LaYAl2O6 (lanthanum yttrium aluminum oxide) (R32, #155), under uniaxial strain of +2.4% in the [11-20] direction by PET-MAD-S 1.6+D3(BJ) (machine-learned potential) (remark: doubtful: the cells may differ in a second way, such as a distortion that only some of them made, so their differences needn't come from the stated change) => ΔE vs. the undeformed cell 3.799 meV/atom
HfSSe (P2/m), +2.25% biaxial strain in the (100) plane by PBE+D3(BJ) => theoretical VBM–CBM gap 0.5 eV
W3Mo3Co7 (R3m), +1% uniaxial strain along [0001] by DFT-PBEsol => average transverse strain -0.233 %
InGaPAs (P3m1, #156), (0001) in-plane biaxial strain of +3% by r2SCAN+D3(BJ) => theoretical VBM–CBM gap 0.3 eV